## clean Si(001)-2×1, strained by −3.0% in its plane, reaction SiH2Cl2(g) → SiHCl2* + H* (dissociative adsorption) at the two atoms of one dimer (bare Si and bare Si), 2.22 nm² cell
transition-state theory on rev-vdW-DF2//r²SCAN+rVV10 results
remark: r2SCAN+rVV10 missed its lab check on barriers
log10 of the rate in s⁻¹ per unoccupied site for gas-phase reactant at 1 Torr crossing the barrier at 400 °C: 1.6
log10 of the rate in s⁻¹ per unoccupied site for gas-phase reactant at 1 Torr crossing the barrier at 600 °C: 1.6
log10 of the rate in s⁻¹ per unoccupied site for gas-phase reactant at 1 Torr crossing the barrier at 800 °C: 1.6
log10 of the rate in s⁻¹ per unoccupied site for gas-phase reactant at 1 Torr crossing the barrier at 1000 °C: 1.6
base-10 logarithm of the rate constant (s⁻¹) at 400 °C, with the adsorbed state as the initial state: 9.3
base-10 logarithm of the rate constant (s⁻¹) at 600 °C, with the adsorbed state as the initial state: 9.9

## InGaZnO4 in a low-density amorphous state at 4.75 g/cm³, O atom (of a hydroxyl; neighbours In at 2.12 Å (which has 5 O), In at 2.40 Å (5 O); H at 0.979 Å; 0.98 Å from the defect) at interstitial H (charge +1; as a hydroxyl; nearest metals In at 2.6 Å, In at 2.6 Å, In at 3.0 Å, Ga at 3.0 Å and Zn at 3.3 Å), 1 eV broadening, energy scale calibrated to ZnO's measured peak
LAK with a full core hole on r²SCAN geometries results
remark: not checked against measurements; a learned potential made the glass
X-ray absorption cross-section σ at O K-edge peak 1 of 2: 1.22 Mb
oxygen K-edge photoabsorption cross section at peak 2 of 2: 0.91 Mb

## non-crystalline SiO2 with 4.1 surface OH groups per square nanometer, inhibitor layer of butylamine (bound by BuNH2 + OH* → C4H10N* + H2O), 1.45 nm² cell
r²SCAN+rVV10 results
remark: this method missed its lab check on layers' densities and losses; one patch of a glass that a learned potential made; the full layer is unfavourable at 200 °C and 100 Pa; the slab has a lower form; this layer may not form
ΔE per molecule added, θ = 2.8 → 3.4 nm⁻²: 0.37 eV
ΔE per molecule added, θ = 3.4 → 4.1 nm⁻²: 0.93 eV

## monoclinic hafnia, substitutional bromine impurity at the oxygen site (Br_O), on the O site with 3 Hf neighbours at a mean 2.08 Å, net spin 1 μB at charge +4 and 0 μB at charge +3
DD-r²SCAN + one-dimensional multiphonon theory with HSE06 coupling results
remark: it has rearranged away from the named sites; one charge is never the lowest (negative U); the host also self-traps holes; the repulsion is overstated; such values missed their lab check badly, and real capture can be far faster
direct non-radiative multiphonon capture cross-section for holes at 300 K, defect initially in charge state +3: 1.8e-23 cm²

## gas-phase dissociative electron attachment e⁻ + Hf(NH2)2(NMe2)2 → Hf(NH2)(NMe2)2 + NH2⁻
PBE0-D3(BJ)//ωB97X-D3(BJ) results
remark: not checked against measurements
thermochemical threshold Eth(0 K): 3.88 eV

## decomposition of surface-bound HCOOH to surface-bound COOH and hydrogen adatom on Ni(111)
RPBE//rev-vdW-DF2 results
remark: not checked against measurements
reaction energy with each species adsorbed separately: -0.18 eV

## amorphous GaZnO_x (Ga/Zn = 1/2), O atom (bonded to 1 Ga and 2 Zn; 3.57 Å from the defect) at interstitial H (charge -1; as a hydroxyl; nearest metals Ga at 2.3 Å, Zn at 2.4 Å, Ga at 2.7 Å, Ga at 2.8 Å and Zn at 2.9 Å)
HSE06 on r²SCAN geometries results
remark: such values missed their lab check; a learned potential made the glass; metals trap two of the electrons, and in HSE06 such forms are almost never as stable as charge +1
oxygen-17 quadrupolar coupling C_Q: 4.58 MHz

## O vacancy near the amorphous SiO2/amorphous InGaZnO4 interface, 1.2 Å into the amorphous InGaZnO4 from interface 2, at a site bonded to 3 In, Fermi level at the VBM of amorphous InGaZnO4, against O2 molecules
HSE06 results
remark: one site in one model; includes a wider rearrangement of the stack; not converged with the cell's size; a lower structure may be missing; not checked against measurements
formation energy (q = +2): -0.97 eV

## atomic N adsorbed on fluorinated monoclinic ZrO2(-111), with 18.0 F per nm², coverage 0.75 per nm²
RPBE-D3//r²SCAN+rVV10 results
remark: not checked against measurements; distant slab atoms move, so it may depend on the cell's size; the surface is metastable, as it has a lower form; a bond of the surface opens
E_ads (negative for stable adsorption): -1.15 eV
energy of adsorption from half an isolated N2 molecule: 3.91 eV

## amorphous InGaZnO_x (In/Ga/Zn molar ratio 10/1/1), In atom (bonded to 6 O at 2.10 to 2.43 Å), defect-free, quenched sample 3
LAK on r²SCAN geometries results
remark: such values missed their lab check, which had only other elements; a learned potential made the glass
¹¹⁵In quadrupolar coupling constant C_Q: 253 MHz

## c-boron nitride, substitutional oxygen impurity at the nitrogen site (O_N), net spin 1 μB at charge 0 and 0 μB at charge -1
DD-r²SCAN results
remark: one charge is never the lowest (negative U); such values missed their lab check
relaxation energy in charge state 0, from the equilibrium geometry of charge state -1: 2.12 eV
Huang–Rhys S of the final charge state 0 after a vertical transition at the geometry of charge state -1: 22
effective phonon energy at charge 0, 0/-1 configuration coordinate: 96 meV
relaxation energy in charge state -1, from the equilibrium geometry of charge state 0: 1.19 eV
Huang–Rhys S of the final charge state -1 after a vertical transition at the geometry of charge state 0: 11
effective phonon energy at charge -1, 0/-1 configuration coordinate: 103 meV

## product complex of the gas-phase protolysis Rh(acac)3 + HI → Rh(acac)2I + Hacac, singlet; Hacac: acetylacetone (enol), acac: acetylacetonate
PBE0-D3(BJ)//ωB97X-D3(BJ) results
remark: not checked against measurements
298 K enthalpy referenced to the isolated reactants: -64.2 kJ/mol

## HfZrO4 (Pc), C on O's site next to F on O's site, polar orthorhombic phase, Hf and Zr in alternate (001) planes, charge -3, on the O site with 2 Hf at 2.12 to 2.24 Å and 2 Zr at 2.15 to 2.26 Å and the O site with 2 Hf at 2.04 to 2.13 Å and 1 Zr at 2.17 Å, atom: C with 2 Hf at 2.10 to 2.11 Å, 2 Zr at 2.11 to 2.13 Å and 3 O at 2.66 to 2.72 Å, part of the defect
HSE06 ΔSCF on r²SCAN geometries results
remark: such values missed their lab check
ΔEB(C 1s) relative to C_O (q = -2): -0.03 eV

## wurtzite AlN with Zn on 8.33% of the cation sites and Hf on 8.33% of the cation sites, (0001) film at +1% biaxial strain, one quasi-random Al40Zn4Hf4N48 cell
LDA results
remark: not checked against measurements
open-circuit longitudinal sound velocity along the c axis: 8.63 km s⁻¹

## ZB gallium(III) arsenide, substitutional phosphorus impurity at the gallium site (P_Ga), neutral, 1e20 defects/cm³
PBEsol (partly with r²SCAN force constants) + T-matrix and Boltzmann transport results
remark: the same calculation in r2SCAN missed its lab check; from a small supercell, whose images affect the defect strongly; the force constants are rough
lattice thermal conductivity at 300 K with defect scattering from the mass difference only: 32.9 W/m·K
lattice thermal conductivity at 300 K with defect scattering from force-constant changes only: 15.5 W/m·K

## Ga2LuPd (Cmcm, No. 63), r2SCAN structure, axes a < c < b
r²SCAN with spin–orbit coupling results
(ρ₀λ)_a, constant mean free path: 13.2 ×10⁻¹⁶ Ω m²
resistivity–mean free path product for transport along b, constant-λ approximation: 17.6 ×10⁻¹⁶ Ω m²
ρλ along the c axis at constant λ: 16.2 ×10⁻¹⁶ Ω m²
ratio λ/⟨σ⟩ of mean free path to direction-averaged conductivity (constant λ): 15.4 ×10⁻¹⁶ Ω m²

## single Si_ad on clean W2N(001) (β-Mo2N type, tetragonal)
r²SCAN+rVV10 results
remark: this method missed its lab check on barriers; the slab's magnetism may be an artefact; the surface is metastable, as it has a lower form
activation energy for adatom hopping along the easiest direction: 1.728 eV

## bare TiN(100), Cl atom (bonded to Ti of the surface) of adsorbed atomic Cl, coverage 0.86 per nm²
PBEsol ΔSCF on r²SCAN+rVV10 geometries results
remark: its lab check passed, but had no case like this
Cl 2p3/2 core-level binding energy relative to EF (calibrated against one experimental peak): 198.07 eV

## Si(NH2)2(OH)-NHSiH3 + H2O reaction in aqueous solution (H2PO4⁻-assisted Si–N cleavage, silicon nitride cluster model), 3 further explicit waters, etchant at 1 mol/L, associative path
LC-ωPBE-D3(BJ)/SMD//B3LYP-D4 results
remark: this method missed its lab check
Gibbs energy of the seventh transition state relative to the separated reactants (H transfer, 25 °C): -10.7 kJ/mol
Gibbs free energy of intermediate 7 (adduct) relative to the separated reactants at 25 °C: -22.9 kJ/mol
Gibbs energy of the eighth transition state relative to the separated reactants (Si-N breaks, 25 °C): -7.0 kJ/mol
product-complex free energy at 25 °C, referenced to the free reactants: -64.1 kJ/mol

## CaTiO3 with the perovskite structure, (001) film at +1% biaxial strain, space group P1, pseudocubic axes a ≤ b
r²SCAN+rVV10 results
remark: this method missed its lab check; functionals disagree on how polar it is; the cell is polar, so this may be a frozen ferroelectric's response; r2SCAN+rVV10 missed a lab check of how strain shifts anatase's soft mode
soft-mode wavenumber along a: 72 cm⁻¹
soft-mode frequency along the b axis: 72 cm⁻¹
frequency of the c-polarised soft phonon: 119 cm⁻¹
Δε_soft/ε_ion along a: 0.56
fraction of the b-axis ionic permittivity due to the soft mode: 0.73
proportion of the ionic dielectric response along c arising from the soft phonon: 0.50

## reaction MoO2Cl2(g) + 8 SiHCl3(g) → MoSi2(s) + 3 SiCl4(g) + 2 SiCl3OH(g) + SiCl2(g) + 6 HCl(g)
ωB97M(2) with measured sublimation enthalpies and rev-vdW-DF2's formation energy of the solid results
remark: the same calculation in ωB97M-V missed its lab check
reaction enthalpy ΔH at T = 298 K: 0.96 eV

## NH2/NH-terminated amorphous Si3N4 (4.3 NH2/nm², 4.3 NH/nm²), reaction C3H7Cl2Si* + H2 → C3H8Cl2Si + H* at a full inhibitor layer of trichloro(propyl)silane (bound by Si(nPr)Cl3 + H* → SiC3H7Cl2* + HCl; 2.6 per nm²), 1.16 nm² cell, gas at 10 Pa
transition-state theory on rev-vdW-DF2//r²SCAN+rVV10 results
remark: r2SCAN+rVV10 missed its lab check on layers' densities and losses; a higher saddle may lie on the way; its edge-sharing tetrahedra may be unusually reactive; one patch of a glass that a learned potential made; the loss may only thin the layer; the slab has a lower form
log10 of the net turnover frequency in s⁻¹ at 150 °C, neglecting competing reactions: -21.4
log10 of the net turnover frequency in s⁻¹ at 250 °C, neglecting competing reactions: -16.8
log10 of the net turnover frequency in s⁻¹ at 350 °C, neglecting competing reactions: -13.8
log10 of the net turnover frequency in s⁻¹ at 450 °C, neglecting competing reactions: -11.5

## amorphous In-Ga-Zn oxide (In:Ga:Zn = 1:1:2), In atom (neighbours O at 2.16, 2.19, 2.21, 2.21, 2.25 and 2.31 Å; nearest metal Zn at 3.04 Å; 4.95 Å from the defect) at an O vacancy holding one H (charge 0; as H on metal; the missing O was bonded to 1 In and 3 Zn; nearest metals Zn at 1.7 Å, In at 1.9 Å, Zn at 2.1 Å, Zn at 2.6 Å and Zn at 3.5 Å)
LAK on r²SCAN geometries results
remark: a learned potential made the glass; it may ionize in a larger cell; this form is never the stable one in HSE06
s contribution to the local spin moment in the PAW sphere: 0.005 electrons
atomic p spin population (PAW sphere): 0.002 electrons
d-orbital spin population in the atom's PAW sphere: 0.001 electrons

## clean copper (111) surface, reaction Hf(MeCp)2Me(OMe) → Hf(MeCp)2(OMe)* + Me* (Hf(MeCp)2Me(OMe) = methoxo(methyl)bis(methylcyclopentadienyl)hafnium) at a full inhibitor layer of acetic acid (bound by AcOH → C2H3O2* + ½ H2; 6.7 per nm²), 1.48 nm² cell
r²SCAN+rVV10 results
remark: an unconfirmed saddle; its electronic state is in doubt; the inhibitors move aside, over an unknown barrier
Hf–C distance of the forming or breaking bond in the activated complex: 3.83 Å
C–Cu distance of the forming or breaking bond in the activated complex: 2.01 Å

## a-Ga2O3, H atom (neighbours Ga at 1.77 Å (which has 4 O), Ga at 1.94 Å (4 O); nearest O at 1.54 and 2.28 Å) at interstitial H (charge 0; as H on metal; nearest metals Ga at 1.8 Å, Ga at 1.9 Å, Ga at 2.4 Å, Ga at 2.9 Å and Ga at 3.0 Å)
HSE06 on r²SCAN geometries results
remark: a learned potential made the glass; the structure isn't a minimum in HSE06; this form is never the stable one in HSE06
s contribution to the local spin moment in the PAW sphere: 0.216 electrons

## dissociation of adsorbed SiH3I into adsorbed SiH3 and an adsorbed I atom on Ni-terminated δ-Ni2Si(100) (axes b < a < c)
rev-vdW-DF2 results
remark: this method missed its lab check; it probably has a faster way to split
Ea from the adsorbed reactant: 0.32 eV
transition-state energy relative to the gas-phase reactant: -1.99 eV

## silicon carbide (P6_3mc, No. 186), substitutional Ge on the Si site at the (6,2) double Shockley stacking fault on the (0001) plane, 4H polytype, Zhdanov numbers counted towards the Si face, charge 0
HSE06 on r²SCAN geometries (VASP) results
remark: not checked against measurements
segregation energy at the site closest to the fault plane (relative to the bulk hexagonal site, negative if bound): 0.018 eV

## In-for-Ge substitution in suspended single-layer GeSe with puckered (phosphorene-like) structure
rev-vdW-DF2 results
stable charge state at midgap Fermi level: -1 e

## gas-phase reaction Hf(OH) → Hf + OH
PBE0-D3(BJ) results
remark: spin-orbit coupling is treated only roughly
reactant Hf-O distance to the leaving group: 1.857 Å
total Wiberg-Mayer bond index to the leaving ligand: 1.29
relaxed force constant of the bond that breaks: 495 N/m
total Bader charge of the departing ligand in the reactant complex: -0.66 e
De (frozen fragment geometries): 545 kJ/mol

## N dopant at the O site of amorphous In-Zn-O with cation ratio In:Zn = 5:1, at an O site originally bonded to In at 2.04 Å, In at 2.11 Å, In at 2.15 Å, Fermi level at the conduction band minimum, against ½N2 and ½O2
r2SCAN results
remark: a learned potential made the glass; not checked against measurements, and a related check on crystals missed; one site in one model
defect formation energy, q = -1: 4.57 eV

## HI-adsorbed hydroxylated α-Al2O3 (0001) surface, 15.3 bridging OH groups/nm², coverage 0.73 per nm², intact
r²SCAN+rVV10 results
remark: not checked against measurements; at best metastable, as a reacted form is lower in r2SCAN+rVV10
E_ads (negative for stable adsorption): -0.43 eV

## wurtzite GaN containing 16.7 at.% indium relative to total cations, stress-free, one quasi-random Ga40In8N48 cell, single domain
LDA results
remark: the same calculation in r2SCAN+rVV10 missed its lab check
d33: 3.4 pm/V
d31: -1.8 pm/V
d15: -4.1 pm/V
effective d33,f of a film clamped by its substrate, along c: 2.45 pm/V